Calculated properties

Compound  System  Method  Remark  Shortest Ta-Ge bond length between adsorbate and surface [Å]  Shortest Cl-Si bond length between adsorbate and surface [Å]  Largest Δd(Ta-Cl) on adsorption [Å]
TaCl₅ on bare, buckled-dimer Si₀.₅Ge₀.₅(100) with p(2×2) periodicity  molecularly adsorbed at 0.82 per nm²  r2SCAN+rVV10  partly dissociated, with a bond stretched by over 18%; one random arrangement of the alloy  2.73  2.19  0.522